compound, space group, system, method, result
rhombohedral CAl4F6O, R3m, -, HSEsol, theoretical smallest direct gap 3.502 eV; hole mass (harmonic mean over directions) 1.010 m_e
trigonal ZrAs2O6F2, P-3m1, +2.4% uniaxial strain along [0001], evGW0@r²SCAN, theoretical smallest direct gap 7.374 eV
monoclinic BaZrSnO5, C2/c, -, LDA, theoretical smallest direct gap 2.428 eV
monoclinic Sn2CdO2I2, C2/m, on the lattice of Pb2CdO2I2, DSH, theoretical smallest direct gap 2.858 eV
triclinic Ag3AuHg2O8, P-1, -, GW (G₀W₀@HSE06), theoretical smallest direct gap 2.302 eV
orthorhombic lead zirconate, Pbam, +2% biaxial strain in the (001) plane, DD-PBE0, theoretical smallest direct gap 4.075 eV
monoclinic Cd2HgC3N6, C2/m, -, HSE06, theoretical smallest direct gap 2.717 eV
monoclinic Zn2InAl3O8, Cm, -, SCAN, theoretical smallest direct gap 2.732 eV
tetragonal niobium pentafluoride, P4/n, at 3 GPa, EV93, theoretical smallest direct gap 5.273 eV
monoclinic LuSbO4, P2_1/c, -, DD-RSH-CAM, theoretical smallest direct gap 5.857 eV
Si2H2Cl4, P21/c, -, PBEsol+D3(BJ), theoretical smallest direct gap 4.423 eV
rhombohedral HfNF, R-3m, -, r²SCAN+D3(BJ), theoretical smallest direct gap 2.852 eV